r²SCAN run on HfZr2Pt4Sb4 (space group I-42m), at 600 K finished: intragranular κ_lat along the a axis (grain size 100 nm) = 2.6 W m⁻¹ K⁻¹, single-grain lattice thermal conductivity κl (b axis, 100 nm grain) = 2.6 W m⁻¹ K⁻¹, phonon thermal conductivity in the c direction inside one 100 nm grain = 2.4 W m⁻¹ K⁻¹
r2SCAN+rVV10 run on Ba₂SrS₃ (space group P3̄m1), at a temperature of 300 K finished: 100 × F_cubic/F_harmonic at classical thermal displacements = 18, percentage contribution of four-phonon processes to the scattering of heat-carrying phonons = 6, off-diagonal contribution to lattice thermal conductivity in percent = 2